MACE-MPA-0+D3(BJ) (machine-learned potential) predicts that YHBrI (space group No. 186) (under 3 GPa pressure) has a mean atomic volume of 22.1 Å³ per atom.

GFN1-xTB (tight binding) predicts that SnPb<sub>5</sub>Se<sub>6</sub> (space group No. 162) has a mean atomic volume of 25.5 Å³ per atom.

PET-MAD-S 1.6 (machine-learned potential) predicts that ordered Rb<sub>0.5</sub>Li<sub>0.5</sub>I (space group No. 63) has a mean atomic volume of 39.8 Å³ per atom.

MS1 predicts that Ca<sub>2</sub>GeS<sub>3</sub> (space group No. 164) has a mean atomic volume of 22.6 Å³ per atom.

HISS gives ordered CuIn<sub>0.5</sub>Al<sub>0.5</sub>S<sub>2</sub> (space group No. 121) a mean atomic volume of 19.8 Å³ per atom.

DFT-PBEsol gives MnAl (space group Pm-3m) (-1.6% biaxial strain in the (110) plane) a mean atomic volume of 12.1 Å³ per atom.

DFT-HSE06 gives Cu<sub>4</sub>Sn (space group No. 87) ((001) in-plane biaxial strain of +0.8%) a mean atomic volume of 14.0 Å³ per atom.

EAM (force field) gives Pt<sub>8</sub>NiPd (space group No. 83) ((001) in-plane biaxial strain of +0.8%) a mean atomic volume of 14.6 Å³ per atom.

DFT-PBEsol gives Cu<sub>2</sub>Au (space group No. 63) a mean atomic volume of 13.3 Å³ per atom.

DFT (LDA) predicts that Ta<sub>2</sub>CSi (space group No. 26) has a mean atomic volume of 13.4 Å³ per atom.

DFT (LDA) predicts that Ca<sub>2</sub>ScN<sub>3</sub> (space group No. 71) has a mean atomic volume of 13.0 Å³ per atom.

DFT-r2SCAN gives Hf3PbO8 (space group P-43m) a mean atomic volume of 11.3 Å³ per atom.

LAK gives zinc blende Si<sub>0.5</sub>Ge<sub>0.5</sub> (space group No. 216) a mean atomic volume of 22.2 Å³ per atom.

PET-OMAD-S (machine-learned potential) gives Cu<sub>3</sub>In<sub>2</sub>RhO<sub>6</sub> (space group No. 12) a mean atomic volume of 12.9 Å³ per atom.

BEEF-vdW predicts that LaCuGa<sub>2</sub>Al (space group No. 119) has a mean atomic volume of 19.7 Å³ per atom.

r2SCAN+rVV10 gives ZrHfS3Te (space group P3m1) (+0.5% biaxial strain in the (0001) plane) a mean atomic volume of 25.1 Å³ per atom.